DFT results

r²SCAN predicts that the 119Sn Mössbauer parameters of SrRhInSn intermetallic in R3m has a Sn Mössbauer isomer shift with respect to CaSnO3 or SnO2 of 1.88 mm/s, a quadrupole splitting (QS) at the Sn site of -0.58 mm/s, a principal EFG component V_zz at the Sn site of 6.94 ×10²¹ V/m² and a η_Q(Sn) of 0.00.
r2SCAN+rVV10 predicts that the 119Sn Mössbauer spectrum of SnN7H16Se3 in P-1 has a Sn Mössbauer isomer shift with respect to CaSnO3 or SnO2 of 1.56 mm/s, a quadrupole splitting (QS) at the Sn site of 1.15 mm/s, a principal EFG component V_zz at the Sn site of -12.5 ×10²¹ V/m² and a η_Q(Sn) of 0.83.
r²SCAN predicts that the 119Sn Mössbauer parameters of SrCaInSn intermetallic in F-43m has a Sn Mössbauer isomer shift with respect to CaSnO3 or SnO2 of 2.19 mm/s and a quadrupole splitting (QS) at the Sn site of 0.00 mm/s.
r²SCAN predicts that the 119Sn Mössbauer parameters of SnP4O11 in Cmce has a Sn Mössbauer isomer shift with respect to CaSnO3 or SnO2 of 4.18 mm/s, a quadrupole splitting (QS) at the Sn site of 0.91 mm/s, a principal EFG component V_zz at the Sn site of -11.0 ×10²¹ V/m² and a η_Q(Sn) of 0.06.
r²SCAN predicts that the 119Sn Mössbauer parameters of Mg2Rh3Sn intermetallic in Cmmm has a Sn Mössbauer isomer shift with respect to CaSnO3 or SnO2 of 1.27 mm/s, a quadrupole splitting (QS) at the Sn site of -0.57 mm/s, a principal EFG component V_zz at the Sn site of 6.58 ×10²¹ V/m² and a η_Q(Sn) of 0.47.
r²SCAN predicts that the 119Sn Mössbauer parameters of SnBiO2F in P2_1/m has a Sn Mössbauer isomer shift with respect to CaSnO3 or SnO2 of 2.61 mm/s, a quadrupole splitting (QS) at the Sn site of 1.79 mm/s, a principal EFG component V_zz at the Sn site of -21.6 ×10²¹ V/m² and a η_Q(Sn) of 0.04.
r²SCAN gives the 119Sn Mössbauer parameters of U2Ni2Sn intermetallic in P4/mbm a Sn Mössbauer isomer shift with respect to CaSnO3 or SnO2 of 1.79 mm/s and a η_Q(Sn) of 0.00.
r²SCAN predicts that the 119Sn Mössbauer parameters of SnGaAuPdBa in P4/nmm has a Sn Mössbauer isomer shift with respect to CaSnO3 or SnO2 of 1.93 mm/s, a quadrupole splitting (QS) at the Sn site of -0.48 mm/s, a principal EFG component V_zz at the Sn site of 5.73 ×10²¹ V/m² and a η_Q(Sn) of 0.00.